Calculated properties

At the rVV10 level, Al3PAs2 [P-3m1, No. 164] shows a density of states within about 0.2 eV of the Fermi energy of 0.402 states/eV per atom.
At the vdW-DF2 level, MoSe2 [R-3m, No. 166] shows a density of states within about 0.2 eV of the Fermi energy of 0.389 states/eV per atom.
At the HSE12s level, In3S4 [C2/m, No. 12] shows a density of states within about 0.2 eV of the Fermi energy of 0.138 states/eV per atom and a relative energy vs. the Fd-3m polymorph of 7.83 meV/atom.
According to DFT (PBEsol), Ni3Te4 [R-3m, No. 166] (5 GPa) has a density of states within about 0.2 eV of the Fermi energy of 0.660 states/eV per atom.
According to vdW-DF2, ZrAl3-type Pd3In [I4/mmm] (+1% biaxial strain in the (001) plane) (remark: doubtful: the average over energy may be far from the value at the Fermi level itself, and can even change the other way) has a density of states within about 0.2 eV of the Fermi energy of 0.342 states/eV per atom.
At the DFT (LDA) level, rock-salt ZnS (NaCl-type starting structure) shows a density of states within about 0.2 eV of the Fermi energy of 0.255 states/eV per atom, an average band velocity magnitude at EF of 3.924 10⁵ m/s and a relative energy vs. the wurtzite polymorph of 276.8 meV/atom.
According to hybrid DFT (HSE06), GaRh2YGe [P4/nmm, No. 129] has a density of states within about 0.2 eV of the Fermi energy of 0.470 states/eV per atom.
At the DFT (LDA) level, Bi2RuScO6 [P4/mmm] shows a density of states within about 0.2 eV of the Fermi energy of 0.523 states/eV per atom and a maximum site-projected spin moment of 0.000 Bohr magnetons.